According to LDA on rescaled PBEsol geometries, the A-type step on the (111) surface of Cu in Fm-3m (unreconstructed, one layer high, from the vicinal (557) surface with terraces 12.4 Å wide) (remark: such dipoles came out smaller than the few measured ones) has a step-induced dipole moment μ per edge repeat (μ > 0 lowers the work function) of 0.122 D.
According to RPBE on rescaled PBEsol geometries, the close-packed step with a triangular microfacet (type B) between (111) terraces of CoSi2 (fluorite structure, unreconstructed, terrace ending in a whole Si-Co-Si layer, one layer high, from the vicinal (553) surface with terraces 14.1 Å wide, lowest-energy edge termination in PBEsol at midway chemical potentials, whose least coordinated atom is Co with 6 neighbours, stoichiometric) (remark: rough, as it depends on the slab's thickness; such dipoles came out smaller than the few measured ones) has a step-induced dipole moment μ per edge repeat (μ > 0 lowers the work function) of 0.155 D.
According to LDA on rescaled PBEsol geometries, the step along [010] on the (100) surface of TiN in Fm-3m (unreconstructed, one layer high, from the vicinal (301) surface with terraces 6.3 Å wide) (remark: rough, as it depends on the slab's thickness; such dipoles came out smaller than the few measured ones) has a step-induced dipole moment μ per edge repeat (μ > 0 lowers the work function) of -0.010 D.
According to DFT (PBEsol), the A-type step on the (111) surface of NiSi2 (fluorite structure, unreconstructed, terrace ending in a whole Si-Ni-Si layer, one layer high, from the vicinal (335) surface with terraces 12.1 Å wide, second lowest-energy edge termination in PBEsol at midway chemical potentials, whose least coordinated atom is Si with 5 neighbours, with 1 more Si atom per period than the crystal and its terraces would have) (remark: rough, as it depends on the slab's thickness; such dipoles came out smaller than the few measured ones) has a step-induced dipole moment μ per edge repeat (μ > 0 lowers the work function) of -0.100 D.